Simulation summary

| formula | system | method | remark | atoms-in-molecules (AIM) charge of the reacting Ru atom at the transition state [e] | atoms-in-molecules (AIM) charge of the reacting Hf atom at the transition state [e] | atoms-in-molecules (AIM) charge of the reacting N atom at the transition state [e] |
|---|---|---|---|---|---|---|
| Ru(0001), with a full layer of H in fcc hollows | reaction Hf(NEtMe)4 → Hf(NEtMe)3* + NEtMe* (Hf(NEtMe)4 = tetrakis(ethylmethylamido)hafnium), 1.01 nm² cell | r2SCAN+rVV10 | crowded by its periodic images | 0.41 | 2.35 | -1.00 |